Crystal, Symmetry, Method, Remark, Result
Ag2SiS2Se, Imm2, PBEsol, -, reciprocal of the direction-averaged inverse hole effective mass 1.167 m_0
Li2ReO3, R-3c, PBEsol, not the ground state; doubtful, maximum atom-resolved spin moment 0.561 μ_B